* hydroxylated (-111) surface of monoclinic HfO2 with 2.3 terminal OH/nm² and 2.3 bridging OH/nm², band of the O-H stretch of OH bonded to Mo (one mode per cell) at the reacting site after the step O-MoO2Cl* + H2O → O-MoO2(OH)* + HCl (earlier: MoO2Cl2 binds at O-H and loses Cl as HCl), cell covering 1.3 square nanometres: rev-vdW-DF2 (remark: the product may have lower forms) average length of the bonds undergoing the stretching vibration 0.973 Å
* a single Au adatom on Os(0001): RPBE (remark: the same calculation in r2SCAN+rVV10 missed its lab check on barriers) adatom migration barrier for hopping in the most favourable direction 0.104 eV